Simulation summary

Ti8NiHg3 (P4/mmm) / DFT-r2SCAN / E_form: -0.16 eV/atom
Bi4CdGeIn2 (I-42m) / MACE-MPA-0 (machine-learned potential) / E_form: 0.10 eV/atom
ordered SrTa0.5Nb0.5NO2 (P4cc) / DFT-r2SCAN / E_form: -2.63 eV/atom
Cu3Pt2Ti5 (P3m1) / DFT-HSE06 (remark: doubtful: it includes the strain energy of another functional's geometry) / E_form: -0.13 eV/atom
IrLaLu5Se2 (Amm2) / r²SCAN+SOC / E_form: -0.93 eV/atom
Mo3S7SeV (P3m1) / DFT-r2SCAN (remark: doubtful: it includes the strain energy of another functional's geometry) / E_form: -0.98 eV/atom
HfSSe7V3 (Cm) / rVV10 / E_form: -0.82 eV/atom
Bi2Cd4O (I4/mmm) / vdW-DF-C09 / E_form: -0.22 eV/atom
Ga2NZn4 (I4_1/amd) / PET-MAD-S 1.6 (machine-learned potential) / E_form: 0.22 eV/atom
BiEu3Na3Sb2 (P-62m) / PET-OMat-S (machine-learned potential) / E_form: -0.77 eV/atom
Nb7V3 (C2/m) / DFT-HSE06 / E_form: 0.06 eV/atom
Mo5Ag3 (Cmm2) / r²SCAN+SOC (remark: doubtful: it includes the strain energy of another functional's geometry) / E_form: 0.29 eV/atom